Calculated properties

Zr3InN (Cmcm), neutral In vacancy, 30-atom cell, from the pure elements
functional: PET-OMat-S (machine-learned potential)
defect formation energy: 2.6 eV

Zn3CdSSeTe2 (Amm2)
functional: SevenNet-l3i5 (machine-learned potential)
bulk modulus: 50 GPa